Calculated properties

Task: estimate the r2SCAN with spin–orbit coupling result for C4H14O8P2Zn (space group C2/c).
Answer: E_g (r2SCAN+SOC) 6.02 eV

Task: estimate the r2SCAN+rVV10 result for Bi2La4SeS (space group Imma).
Answer: Re(ε) at 633 nm 6.5 and imaginary permittivity ε″ at 633 nm 5.9

Task: estimate the r²SCAN result for PbZr2C MAX phase.
Answer: resistivity × MFP, worst axis 40.1 ×10⁻¹⁶ Ω m²

Task: estimate the r²SCAN result for Ga2Rh3Ti (space group P4/mmm).
Answer: Ti-3d N(E_F) per eV per Ti atom 1.10, Rh-4d N(E_F) per eV per Rh atom 0.36, Ga-4s N(E_F) per eV per Ga atom 0.039 and Ga-4p N(E_F) per eV per Ga atom 0.12

Q: What does r²SCAN give for the 193Ir Mössbauer spectrum of Y2CoIr3Si4 (space group P-4m2)?
A: The mean IS (vs. metallic Ir) is 1.19 mm/s.

Q: What does r²SCAN give for Ni2CaGeSi (space group I4mm)?
A: The principal EFG component V_zz at the Ca site is -0.67 ×10²¹ V/m², the quadrupole asymmetry parameter for calcium is 0.00, the size of the Ca NMR quadrupolar coupling C_Q is 0.665 MHz, the highest Ca NQR frequency is 0.143 MHz, the principal EFG component V_zz at the Ni site is 0.19 ×10²¹ V/m² and the quadrupole asymmetry parameter for nickel is 0.60.

Q: What does r2SCAN+rVV10 give for Sr2SiSe4 (space group Pnma)?
A: The cell volume per atom is 31.3 Å^3/atom.

Task: estimate the r2SCAN+rVV10 result for Sc2RbBr6 (space group C2/m).
Answer: effective electron mass along a* 2.0 m_e, m_e* along b 12 m_e and c-axis electron effective mass 33 m_e

Q: What does r2SCAN+rVV10 give for PdGeO4 (space group C2/m)?
A: The band gap pressure coefficient is 13.0 meV/GPa, the calculated derivative of the band gap with respect to ln V is -0.64 eV, the calculated V(∂E_g^dir/∂V) is -0.93 eV and the bulk modulus (K) is 49.1 GPa.

Q: What does r2SCAN shifted to the HSE06 gap give for PdBi2O4 (space group P4/ncc)?
A: The refractive index in the long-wavelength limit is 2.39, the clamped-ion dielectric permittivity ε(∞) is 5.71, the refractive index at a wavelength of 589 nm is 2.53, the birefringence in the long-wavelength limit is 0.002, the Δn at 589 nm is 0.049 and the energy at which direct absorption first reaches 1 per micrometre is 2.54 eV.

Task: estimate the r²SCAN result for TmCu2In (space group Fm-3m).
Answer: 450 nm reflectance 41 %, 550 nm reflectance 54 %, 633 nm reflectance 50 % and 650 nm reflectance 51 %

Q: What does HSE give for SnPuHgCl6 (space group P312)?
A: The calculated minimum direct energy gap is 1.06 eV.

Task: estimate the r²SCAN result for In5Pt2Sc4 (space group P2/m).
Answer: cell volume per atom 21.4 Å^3/atom

Task: estimate the r2SCAN with spin–orbit coupling result for Cs2LiCoC6N6 (space group Fm-3m).
Answer: valence-band spin splitting 0.00 meV, valence-band spin-splitting coefficient α 0.00 eV Å, energy separation of the spin-split conduction bands 0.00 meV and k-linear conduction-band spin-splitting coefficient 0.00 eV Å

Task: estimate the r²SCAN result for Zr2ScAs (space group Cmcm).
Answer: ΔE_f -0.80 eV/atom

Task: estimate the r2SCAN+rVV10 shifted to the HSE06 gap result for C3H6O2 (space group Pnma).
Answer: energy at which direct absorption first reaches 1 per micrometre 6.14 eV, calculated absorption onset energy minus bandgap 0.49 eV, energy at which direct absorption first reaches 10 per micrometre 6.42 eV, direct-transition absorption coefficient α(589 nm) 0.00 per μm and limiting efficiency of a 0.5-micrometre-thick solar cell based on the direct absorption spectrum 0.0 %

Q: What does r²SCAN give for CaTa2O6 (space group C2/m)?
A: The Ta 5d orbital occupancy per atom is 2.4, the mean energy of the filled tantalum 5d states measured from the valence band edge is -3.22 eV, the O 2p orbital occupancy per atom is 4.9 and the mean energy of the filled oxygen 2p states measured from the valence band edge is -1.94 eV.

Task: estimate the r²SCAN result for SnIn3O6 (space group R-3).
Answer: electronic density of states at the Fermi level N(E_F) 0.087 per eV per atom

Q: What does r2SCAN+rVV10 give for Cd2SbCl (space group I-42d)?
A: The ab-plane effective electron mass is 0.13 m_e and the c-axis electron effective mass is 0.11 m_e.

Q: What does r²SCAN give for TaRuCuO6 (space group P4_2nm)?
A: The band gap pressure coefficient is -24.1 meV/GPa, the calculated derivative of the band gap with respect to ln V is 4.45 eV, the calculated V(∂E_g^dir/∂V) is 5.38 eV, the fractional change in magnetic moment per fractional change in volume is 0.52 and the bulk modulus (K) is 185 GPa.

Q: What does r2SCAN shifted to the HSE06 gap give for PdSi3P2 (space group P1)?
A: The refractive index in the long-wavelength limit is 4.36, the clamped-ion dielectric permittivity ε(∞) is 19.0, the refractive index at a wavelength of 589 nm is 4.83, the birefringence in the long-wavelength limit is 0.346, the Δn at 589 nm is 0.801 and the energy at which direct absorption first reaches 1 per micrometre is 1.08 eV.

Task: estimate the r2SCAN+U result for K3PuO4(OH)2·2H2O (space group P21/c).
Answer: cell volume per atom 12.1 Å^3/atom

Q: What does r²SCAN give for Ni2InSe2S (space group Cc)?
A: The Ni-3d N(E_F) per eV per Ni atom is 0.30, the In-5s N(E_F) per eV per In atom is 0.011, the In-5p N(E_F) per eV per In atom is 0.022, the Se-4p N(E_F) per eV per Se atom is 0.056 and the S-3p N(E_F) per eV per S atom is 0.039.

Q: What does r²SCAN give for Ag5MgSr12 (space group Immm)?
A: The Ag 4d orbital occupancy per atom is 9.9 and the centroid of the occupied Ag 4d PDOS (E_F = 0) is -4.99 eV.